Simulation summary

Mg2ScAg (P4mm) (on the lattice of Mg2ScCu) was studied in r2SCAN, where its mean distance to the nearest neighbour equals 2.885 Å and its mean distance from the Ag site to its 8 nearest neighbours equals 2.847 Å. Within PBEsol, orthorhombic SnBePAs (I2$_1$2$_1$2$_1$, #24) is found to have a transverse speed of sound in a polycrystal of 3.154 km/s and an elastic Debye temperature of 379.1 K. cinnabar CdTe (P3$_1$21, #152) ((10-10) in-plane biaxial strain of +2.4%, no out-of-plane cell relaxation) was studied in PBEsol, where its calculated band gap equals 0.00 eV. Measurements on unstrained CdTe (zincblende, F-43m) find a band gap of 1.43 eV (298 K). Sr2MgS3 (P-3m1) was studied in PET-MAD-S 1.6 (machine-learned potential), where its bulk modulus equals 59 GPa.